Simulation summary

- Dy$_{3}$ScV$_{4}$O$_{16}$ (space group #115): PBEsol ρ$_{calc}$ 5.39 g cm⁻³